PBEsol on HSE06 geometries run on wurtzite AlN (No. 186), Li_Al-O_N complex, charge 0, spin 1/2, about Cs symmetry, nucleus: N with 4 Al at 1.89 to 1.91 Å, 2.89 Å from the atom with the most spin, mean of 2 alike finished: isotropic hyperfine parameter A_iso of ¹⁴N = 2.28 MHz, ¹⁴N anisotropic hyperfine constant b (A∥ = a + 2b) = 2.64 MHz, CQ(¹⁴N) = 0.25 MHz, local spin population from Voronoi analysis = 0.050 electrons
DD-PBE0 on HSE06 geometries run on hexagonal BN, Al_B-C_B complex, at the measured lattice, charge 0, spin 1/2, about C1 symmetry, nucleus: N with 1 C at 1.40 Å and 2 B at 1.43 to 1.46 Å, 1.4 Å from the atom with the most spin finished: isotropic hyperfine parameter A_iso of ¹⁴N = -2.32 MHz, ¹⁴N anisotropic hyperfine constant b (A∥ = a + 2b) = 1.58 MHz, CQ(¹⁴N) = 2.07 MHz, local spin population from Voronoi analysis = 0.031 electrons